First-principles data

AlH2(CH3) adsorbed on Al-terminated D023-ZrAl3(110); detailed balance with unit sticking on rev-vdW-DF2 (remark: this method missed its lab check on binding energies); common logarithm of the desorption rate coefficient k_des in s⁻¹ at 200 °C: -5.2; common logarithm of the desorption rate coefficient k_des in s⁻¹ at 300 °C: -1.2; common logarithm of the desorption rate coefficient k_des in s⁻¹ at 400 °C: 1.5
Al(Me-amd)(CH3)2 adsorbed on Ni2Al3(10-11) with Al termination, Me-amd: N,N'-dimethylacetamidinate; detailed balance with unit sticking on r²SCAN+rVV10//rev-vdW-DF2 (remark: the same calculation in rev-vdW-DF2 missed its lab check on binding energies); common logarithm of the desorption rate coefficient k_des in s⁻¹ at 200 °C: -3.9; common logarithm of the desorption rate coefficient k_des in s⁻¹ at 300 °C: 0.5; common logarithm of the desorption rate coefficient k_des in s⁻¹ at 400 °C: 3.6